First-principles data

Pb3SnTe4 (R-3m)
functional: TPSSh
calculated band gap: 0.97 eV

sodium trichlorostannate (Cmc21), on the lattice of NaSnBr3
functional: r²SCAN
calculated band gap: 2.92 eV

rubidium hexafluorotantalate(V) (Fm-3m), +2% uniaxial strain along [001], other dimensions held
functional: HSE06
calculated band gap: 8.79 eV

K2GaBiO4 (P2/m)
functional: HSE06
calculated band gap: 2.32 eV

InGa2Al2As5 (I-4m2)
functional: HSE12s
calculated band gap: 1.57 eV

GaAlSe2 (Pnma)
functional: HSE06
calculated band gap: 1.76 eV

SnPtS4 (Imma), on the lattice of SnPtSe4
functional: GW (G0W0@r2SCAN)
calculated band gap: 1.85 eV

TiNiGe (Pnma), +0.75% biaxial strain in the (001) plane
functional: HSE06
remark: doubtful: the gap is so narrow that the bands may be crossed or inverted
calculated band gap: 0.13 eV